- Hf3S4Te2 (C2/m), sheet, 1-layer slab: r2SCAN+D3(BJ) work function 5.00 eV
- AgCaSr (C2/m): r2SCAN volume 35.5 Å³/atom
- Ga3Pt4HfCa2 (P-4m2), neutral carbon at an interstitial site (C_i), 30-atom supercell, referenced to the pure elements: PET-OMat-S (machine-learned potential) defect formation energy 1.45 eV
- GaPd14Mn (P4/mmm), neutral nitrogen at an interstitial site (N_i), 32-atom supercell, referenced to the pure elements: PBEsol defect formation energy 0.99 eV
- Mg4Co (I4/m), neutral Co vacancy, 60-atom cell, Co-rich: BEEF-vdW (remark: doubtful: it includes the strain energy of another functional's geometry) defect formation energy 0.36 eV
- InRuSc(10-10) surface (P-62m), slab thickness = 10.9 Å: HSE06 calculated band gap 0.00 eV
- PuRu (Pm-3m), (110) surface, 4.7 Å film: PBEsol (remark: doubtful) mean distance to the nearest neighbour 2.703 Å, distance between the film's outermost nuclei 2.572 Å, shortest distance between two atoms 2.703 Å
- Ag3CuAc4O4SeS3 (Cm): MACE-MPA-0 (machine-learned potential) shear modulus (Hill average) 29.55 GPa, Young's modulus (Hill average) 77.20 GPa, highest zone-centre vibration of the computed cell 478.6 cm⁻¹, energy of mixing from Ac4Cu4O4SeS3 and Ac4Ag4O4SeS3 in the I4mm structure 7.080 meV/atom, Poisson's ratio (Hill average) 0.306, longitudinal speed of sound in a polycrystal 3.675 km/s